Calculated properties

Q: What does r2SCAN+rVV10 give for a surface Si atom (bonded to 3 Co and 2 Si, and to O of the adsorbate; level with the adsorbate-free surface's top heavy atom) beside reacted acetic acid (split into C2H3O (on Co and Si) and OH (on Si)) on CoSi₂(111) (bare, Si-Co-Si termination) (0.91 nm⁻² coverage) (remark: other products may be lower)?
A: The shortest Si–Co bond is 2.26 angstrom, the largest bonded Si–Co distance is 2.32 angstrom, the shortest Si-Si bond distance is 2.57 angstrom, the largest bond length d(Si–Si) is 2.59 angstrom and the surface–adsorbate Si–O bond length is 1.66 angstrom.